Calculated properties

| compound | symmetry | functional | result |
|---|---|---|---|
| Ba3 Cu1 F4 O2 | P2₁/m | r²SCAN+rVV10 | E_form -3.16 eV/atom |
| Cs1 Ir1 La1 O6 | F-43m | DFT (PBE) | total magnetic moment per atom 0.00 μB/atom |